Calculated properties

| compound | system | method | remark | result |
|---|---|---|---|---|
| otherwise clean Si(001)-2×1, with one C atom just under the site | reaction PH2* → PH* + H* (decomposition of an adsorbed fragment; the group's H moves to a surface Si atom that is three or more bonds from its site, and its P atom bonds to a surface Si atom that is two bonds from its site) at the two atoms of one dimer (Si-PH2 and Si-H), 2.36 nm² cell | r2SCAN+rVV10 | - | product-state bond length of the newly formed H–Si bond 1.49 Å; product-state bond length of the newly formed P–Si bond 2.33 Å |
| Si(001) 2×1 surface without co-adsorbates | reaction GeH2* → GeH* + H* (decomposition of an adsorbed fragment; the group's H moves to a surface Si atom that is bonded to its site) bridging neighbouring atoms of two dimers in one row (Si and Si), 2.36 nm² surface cell | r2SCAN+rVV10 | a state with two lone dangling bonds may have a lower, spin-polarized form | product-state bond length of the newly formed H–Si bond 1.49 Å |
| Si(001) 2×1 surface without co-adsorbates | reaction BH2* → BH* + H* (decomposition of an adsorbed fragment; the group's H moves to a surface Si atom that is three or more bonds from its site, and its B atom bonds to a surface Ge atom that is bonded to its site) at the two atoms of one dimer (Ge-BH2 and Ge-H), 2.36 nm² surface cell | r2SCAN+rVV10 | a state with two lone dangling bonds may have a lower, spin-polarized form; the surface rearranged as it relaxed | product-state bond length of the newly formed H–Si bond 1.49 Å; product-state bond length of the newly formed B–Ge bond 2.03 Å |